{"formula": "Al₁₁PdMg₁₇", "sg": "Cm, no. 8", "xc": "r²SCAN", "plasma frequency [eV]": 3.88, "rms Fermi velocity [×10⁵ m/s]": 5.67, "resistivity times mean free path [×10⁻¹⁶ Ω m²]": 20.1, "lowest plasma frequency [eV]": 3.79, "highest plasma frequency [eV]": 3.99, "resistivity times mean free path along best axis [×10⁻¹⁶ Ω m²]": 18.9}
{"formula": "BaCeCu2Cl8", "sg": "P-3", "xc": "r2SCAN+rVV10", "distance to the next valence band [eV]": 0.00}
{"formula": "AlSrON", "sg": "Pca2₁, no. 29", "xc": "r²SCAN", "elastic constant (C44) [GPa]": 51.7, "elastic constant (C55) [GPa]": 62.2, "elastic constant (C66) [GPa]": 38.3}
{"formula": "Al₄C₂SeS", "sg": "I4̄, no. 82", "xc": "r²SCAN", "mean electron mass [m_e]": 0.33}
{"formula": "Ag₃Mg₄", "sg": "R3̄, no. 148", "xc": "r²SCAN", "remark": "metallic, and in good metals electrons carry most of the heat", "bulk over shear modulus": 2.13, "longitudinal sound speed [km/s]": 4.41, "transverse sound speed [km/s]": 2.37, "mean sound speed [km/s]": 2.65, "Debye temperature [K]": 298, "minimum lattice thermal conductivity [W/(m K)]": 0.73}
{"formula": "SnAu₄Ag₄", "sg": "I4/mmm, no. 139", "xc": "r²SCAN", "mean Bader basin volume (Ag) [Å³]": 16.5, "mean Bader basin volume (Au) [Å³]": 19.4, "mean Bader basin volume (Sn) [Å³]": 18.4}
{"formula": "La2RhAu", "sg": "Amm2", "xc": "r²SCAN", "field gradient Vzz (Rh) [×10²¹ V/m²]": -7.89, "field gradient's asymmetry (Rh)": 0.87}
{"formula": "URu3B2", "sg": "P6/mmm", "xc": "r²SCAN", "magnetisation [T]": 0.20, "spin polarisation at Fermi level [%]": 39}
{"formula": "ScPdPtCu", "sg": "I-4m2", "xc": "r²SCAN", "nearest neighbours (Pd–Cu) [Å]": 2.74, "nearest neighbours (Sc–Pd) [Å]": 2.74, "nearest neighbours (Sc–Pt) [Å]": 2.74}
{"formula": "K₂NaN₃H₆", "sg": "P4₂/m, no. 84", "xc": "r2SCAN shifted to the HSE06 gap", "onset of direct absorption at 1 per μm [eV]": 3.67, "calculated onset above band gap [eV]": 0.16, "onset of direct absorption at 10 per μm [eV]": 5.97, "direct absorption at 589 nm [per μm]": 0.00, "efficiency of an ideal solar cell 0.5 μm thick by direct absorption [%]": 0.6}
{"formula": "VMgP₄O₁₂", "sg": "C2/c, no. 15", "xc": "r2SCAN+U", "mean Bader charge (Mg) [e]": 1.80, "mean Bader charge (V) [e]": 1.61, "mean Bader charge (P) [e]": 3.89, "mean Bader charge (O) [e]": -1.58}
{"formula": "MnPuO₆H₂", "sg": "Cm, no. 8", "xc": "r²SCAN", "net moment [μB/atom]": 0.50}
{"formula": "C3H6Cl4CuN2O", "sg": "P21/c", "xc": "r2SCAN+rVV10 shifted to the HSE06 gap", "refractive index at 589 nm (at 26° from c)": 1.66, "refractive index at 589 nm (along b)": 1.78, "refractive index at 589 nm (at 34° from a)": 1.84}
{"formula": "Ag3CrO6", "sg": "Cmc21", "xc": "r²SCAN", "log moment slope with log volume": 0.02, "hydrostatic bulk modulus [GPa]": 49.3}
{"formula": "VPrGe₃", "sg": "P6₃/mmc, no. 194", "xc": "r²SCAN", "mean Bader basin volume (Pr) [Å³]": 20.0, "mean Bader basin volume (V) [Å³]": 11.8, "mean Bader basin volume (Ge) [Å³]": 21.8}
{"formula": "CrRbTe₂", "sg": "R3m, no. 160", "xc": "r2SCAN+rVV10", "nearest neighbours (Cr–Te) [Å]": 2.79, "nearest neighbours (Rb–Te) [Å]": 3.58}
{"formula": "AgK₂RbO", "sg": "P4/mmm, no. 123", "xc": "r2SCAN+rVV10", "electrons per atom (filled shells, Rb 4p)": 6.0, "band centre from the valence band top (filled shells, Rb 4p) [eV]": -11.41, "electrons per atom (filled shells, K 3p)": 6.0, "band centre from the valence band top (filled shells, K 3p) [eV]": -14.09, "electrons per atom (filled shells, Ag 4d)": 10, "band centre from the valence band top (filled shells, Ag 4d) [eV]": -4.14}
{"formula": "Co₄Sr₆O₁₃", "sg": "C2/m, no. 12", "xc": "r2SCAN+U", "volume [Å³/atom]": 13.1}
{"formula": "Sc₂ErCs₃Te₆", "sg": "C2/m, no. 12", "xc": "r2SCAN+rVV10", "distance to the next valence band [eV]": 0.00}
{"formula": "K2Cd2O3", "sg": "P21/c", "xc": "r2SCAN shifted to the HSE06 gap", "calculated onset above band gap [eV]": 0.03, "onset of direct absorption at 10 per μm [eV]": 2.73, "direct absorption at 589 nm [per μm]": 3.7, "efficiency of an ideal solar cell 0.5 μm thick by direct absorption [%]": 23.1}
{"formula": "AgZnCrF6", "sg": "P-31c", "xc": "r2SCAN+U", "bulk over shear modulus": 3.36, "longitudinal sound speed [km/s]": 4.17, "transverse sound speed [km/s]": 1.93, "mean sound speed [km/s]": 2.17, "Debye temperature [K]": 270, "minimum lattice thermal conductivity [W/(m K)]": 0.78}
{"formula": "Ba2MgO2Cl2", "sg": "I4/mmm", "xc": "r²SCAN", "energy of formation [eV/atom]": -2.89}
{"formula": "Sn₂PtPdSr", "sg": "I4̄m2, no. 119", "xc": "r²SCAN", "plasma frequency [eV]": 5.24, "rms Fermi velocity [×10⁵ m/s]": 7.12, "resistivity times mean free path [×10⁻¹⁶ Ω m²]": 13.2, "lowest plasma frequency [eV]": 5.03, "highest plasma frequency [eV]": 5.34, "resistivity times mean free path along best axis [×10⁻¹⁶ Ω m²]": 12.1}
{"formula": "NpCoF₆", "sg": "R3̄m, no. 166", "xc": "r2SCAN+U", "mean Bader charge (Co) [e]": 1.61, "mean Bader charge (Np) [e]": 2.84, "mean Bader charge (F) [e]": -0.74}